DFT results

Task: estimate the r2SCAN+U and HSE06 result for triclinic magnesium indium molybdenum oxide (Mg2InMoO6) (P1) (remark: signs depend on the cell's orientation).
Answer: piezoelectric tensor component e11 0.19 C m⁻², piezoelectric tensor component e12 0.61 C m⁻², piezoelectric tensor component e13 0.26 C m⁻², piezoelectric tensor component e14 -0.01 C m⁻², piezoelectric tensor component e15 0.75 C m⁻² and piezoelectric tensor component e16 -0.41 C m⁻²

Task: estimate the DFT-r2SCAN result for orthorhombic Ge6 N8 Sr1 (Imm2) (remark: signs depend on the cell's orientation).
Answer: piezoelectric tensor component e15 -1.45 C m⁻², piezoelectric tensor component e24 0.06 C m⁻², piezoelectric tensor component e31 -1.10 C m⁻², piezoelectric tensor component e32 -0.11 C m⁻² and piezoelectric tensor component e33 -1.36 C m⁻²